Ge3N4 in R-3m
functional: r²SCAN
net magnetization: 0.00 μB per atom

CuMnFeO4 in No. 91
functional: r²SCAN
net magnetization: 0.00 μB per atom

KHgSn in C2/m
functional: r2SCAN+rVV10
net magnetization: 0.00 μB per atom

YRhOsS5 in No. 2
functional: r2SCAN+rVV10
net magnetization: 0.00 μB per atom

high-temperature La2WO6
functional: HSE06
net magnetization: 0.00 μB per atom

Mg13Cd3Zn2Ni3O21 in No. 8
functional: r2SCAN+U
remark: the magnetic order is undecided
net magnetization: 0.14 μB per atom

Be4Ga2Ge3SiN10 in No. 4
functional: r2SCANh
net magnetization: 0.00 μB per atom

InAlN2 in No. 29
functional: r²SCAN
net magnetization: 0.00 μB per atom